Ir(111) (clean), band of the Ir-H stretch of IrH bonded to 9 Ir (one mode per cell) at the reacting site after the step H2O → OH* + H* (H2O dissociates at a bond to H), 1.0 nm² cell by DFT (PBEsol) (remark: not checked against measurements; the product may have lower forms) => infrared intensity per cell for polarization perpendicular to the surface 2.6 km/mol
germanium (100)-(2×1) surface, dimer dangling bonds each saturated by one H, reaction Ge-H* + Ti(OiPr)4 → Ge-Ti(OiPr)3* + iPrOH (ligand exchange on a hydrogen-ended surface), 1.28 nm² cell by RPBE//r2SCAN+rVV10 (remark: not checked against measurements; crowded by its periodic images; the saddle may be that of another motion) => activation barrier relative to the adsorbed state 0.78 eV, transition-state energy relative to the separated reactants 1.28 eV, barrier for the back reaction of the adsorbed products -0.09 eV
monoclinic HfO2 (P21/c), Sn on Hf's site next to Ti on Hf's site, charge -1, spin 1/2, about C1 symmetry, nucleus: O with 1 Hf at 2.01 Å, 1 Ti at 2.04 Å and 1 Sn at 2.08 Å, 2.04 Å from the atom with the most spin by HSE06 hybrid DFT => p contribution to the site's PAW-sphere spin magnetisation -0.003 electrons
α-cristobalite SiO$_2$(101) slab bearing 4.9 single silanols (≡Si-OH) per square nanometer of surface, band of the bend of OH bonded to Hf (the higher in wavenumber of 2 such; one mode per cell) at the reacting site after the step O-Hf(NEtMe)(OH)2* + H2O → O-Hf(OH)3* + HNEtMe (earlier: Hf(NEtMe)4 binds at O-H and loses NEtMe as HNEtMe, then H2O replaces the grafted group's NEtMe with OH, releasing HNEtMe (twice)), 1.6 nm² cell by rev-vdW-DF2 (remark: such values missed their lab check in r2SCAN+rVV10; the product may have lower forms; less sure, as it couples to atoms that were held) => harmonic frequency ω 738 1/cm
rearranged amorphous Al$_2$O$_3$ with F, recoil ejection of F from the surface, kick along the outward normal to the F atom, which has 2 F-Al bonds to the surface and lies 1.58 Å below the highest atom, 1.11 nm² cell at 0 K, one trajectory after a recoil of 9.44 eV by r2SCAN molecular dynamics (remark: a learned potential made the glass) => potential energy change at 5.63 fs 1.27 eV, potential energy change at 11.9 fs 3.22 eV, potential energy change at 17.93 fs 4.58 eV, potential energy change at 26.36 fs 5.83 eV, potential energy change at 36.29 fs 6.66 eV, potential energy change at 47.66 fs 7.15 eV
4H-SiC (P63mc), Be on Si's site next to Mg on Si's site, 4H polytype, charge -1, spin 1/2, on the hexagonal site of Si and the hexagonal site of Si, about C1 symmetry by DD-PBE0 on HSE06 geometries (remark: may be spin-contaminated) => sum of Be atomic spin populations -0.01 electrons, sum of C atomic spin populations 0.92 electrons, sum of Mg atomic spin populations 0.07 electrons, sum of Si atomic spin populations 0.03 electrons
surface reaction cyclo[CH(SiI$_2$)CHCHCHCH]* -> cyclo[CH(SiI)CHCHCHCH]* + I* on mixed Ni–Si-terminated NiSi(010) (cell setting with b < a < c) by harmonic transition-state theory on RPBE//rev-vdW-DF2 (remark: a bond is so stretched that an adsorbate may be little more than its pieces) => log10(k$_1$/s⁻¹), forward step, T = 200 °C 11.6, log10(k$_1$/s⁻¹), forward step, T = 300 °C 11.7, log10(k$_1$/s⁻¹), forward step, T = 400 °C 11.8
layered hexagonal (held flat) GaN with Sr on 8.33% of the cation sites and Si on 8.33% of the cation sites, stress-free, one quasi-random Ga40Sr4Si4N48 cell by r2SCAN+rVV10 => N effective coordination number 3.5, d$_{mean}$(N), bond length 1.952 Å
(Sr, Mo):ZrO$_2$, antipolar orthorhombic Pbca, Sr/(all cations) = 6.25%, Mo/(all cations) = 6.25%, stress-free, one quasi-random Zr28Sr2Mo2O64 cell by r2SCAN+rVV10 => volume/cation 34.06 Å^3
rearranged form of fluorinated β-Ga2O3(010), with terminal F and bridging F, recoil ejection of O from the surface, kick 50° from the outward normal at a random open azimuth to the O atom, which has 3 O-Ga bonds to the surface and lies 1.75 Å below the highest atom, 1.37 nm² cell at 0 K by RPBE on r2SCAN geometries (remark: not checked against measurements) => frozen-geometry removal energy E$_{rem}$ of neutral O 7.02 eV
o-phase Hf$_{0.5}$Zr$_{0.5}$O$_2$(100) on an amorphous SiO$_2$ layer, Si atom (bonded to 3 O at 1.61 to 1.66 Å and 1 Si at 2.27 Å; 2.6 Å from the defect's centre; 1.6 Å into the amorphous SiO2 from the interface) at an O vacancy (charge 0; 0.6 Å into the amorphous SiO2 from the interface) in a stack by HSE06 hybrid DFT (remark: one small model of the interface; the alloy is an ordered stand-in; includes a wider rearrangement of the stack) => IAO atomic charge of silicon in the electronic ground state 1.37 e
Al(CH$_3$)$_2$Cl/D0_23-ZrAl$_3$(110) (Al-terminated) by RPBE//rev-vdW-DF2 (remark: the same calculation in rev-vdW-DF2 missed its lab check; some starts fell apart, so it may be short-lived) => adsorption energy (negative values indicate binding) -0.60 eV, formation energy (reference phases: Al(s), CH$_4$(g), HCl(g), H$_2$(g)) -0.35 eV
surface reaction HCOOH* → CHOH* + O* over Ru(0001) in the presence of 2.5 adsorbed acac groups per nm², 1.59 nm² cell, acac: acetylacetonate by RPBE//rev-vdW-DF2 (remark: not checked against measurements) => reaction energy relative to isolated adsorbed species, without coadsorbate interactions -0.77 eV
SiH$_2$Cl$_2$ on the monoclinic ZrO$_2$($\bar{1}$11) facet, hydroxylated with 2.3 terminal and 2.3 bridging OH per nm² and carrying 2.3 H$_2$O per nm², coverage 0.75 per nm², intact by r2SCAN+rVV10 (remark: not checked against measurements; partly dissociated, with a bond stretched by over 18%; at best metastable, as a reacted form is lower in r2SCAN+rVV10; a bond of the surface opens) => E$_{ads}$ (negative for stable adsorption) -1.40 eV